First-principles data

r2SCAN molecular dynamics predicts that one impact of a neutral 25 eV Ne atom on reorganized amorphous Si3N4 network with fluorine and NH present (θi = 0°, b = 1.77 Å from H at +0.7 Å and 1.30 Å from N at 0 Å relative to the top, T_slab = 0 K, depth positive below the host's top atom and negative above) (remark: one trajectory, not a mean; a learned potential made the glass) has a shortest projectile–atom distance in the 26.5 fs snapshot of 1.50 angstrom, a shortest projectile–atom distance in the 36.4 fs snapshot of 2.09 angstrom, a shortest projectile–atom distance in the 53.6 fs snapshot of 1.68 angstrom, a shortest projectile–atom distance in the 70.6 fs snapshot of 1.98 angstrom, a shortest projectile–atom distance in the 88.8 fs snapshot of 2.10 angstrom and a shortest projectile–atom distance in the 106.4 fs snapshot of 2.97 angstrom.

r2SCAN molecular dynamics gives one impact of a neutral 25 eV F atom on Si(100)-(2×1), with one Br on each dimer atom (incident along the normal, on a line that passes 0.93 Å from Br 2.1 Å above the top and 0.70 Å from Si at the top, slab at 0 K, depths below the host's highest atom, negative above it) (remark: one trajectory, not a mean) a shortest projectile–atom distance in the 0.6 fs snapshot of 3.39 angstrom, a shortest projectile–atom distance in the 4.5 fs snapshot of 2.79 angstrom, a shortest projectile–atom distance in the 8.4 fs snapshot of 2.21 angstrom, a shortest projectile–atom distance in the 12.3 fs snapshot of 1.66 angstrom, a shortest projectile–atom distance in the 16.6 fs snapshot of 1.28 angstrom and a shortest projectile–atom distance in the 21.6 fs snapshot of 1.60 angstrom.